Simulation summary

compound & system & functional & remark & result \\
\hline
low-density a-InGaZnO4 (ρ = 5.24 g/cm³) & In atom (with a share of the trapped electrons; neighbours O at 2.12, 2.20, 2.30 and 2.44 Å; nearest metal Zn at 2.60 Å; 1.69 Å from the defect) at an O vacancy (charge 0; the missing O was bonded to 1 In, 1 Ga and 1 Zn; nearest metals Zn at 1.7 Å, In at 1.7 Å, Ga at 2.8 Å, In at 3.1 Å and Ga at 3.3 Å) & LAK on r2SCAN geometries & such values missed their lab check, which had only other elements; a learned potential made the glass; the sign means little, as η is near 1 & indium-115 quadrupolar coupling C_Q 287 MHz; EFG asymmetry parameter η 0.92 \\
a-InGaO (In:Ga = 1:1) & In atom (bonded to 5 O; 3.44 Å from the defect) at an O vacancy holding one H (charge -1; as H on metal; the missing O was bonded to 3 In; nearest metals In at 1.7 Å, In at 1.9 Å, In at 2.4 Å, Ga at 3.4 Å and In at 3.4 Å) & HSE06 on r2SCAN geometries & such values missed their lab check, which had only other elements; a learned potential made the glass; metals trap two of the electrons, and in HSE06 such forms are almost never as stable as charge +1 & indium-115 quadrupolar coupling C_Q 341 MHz \\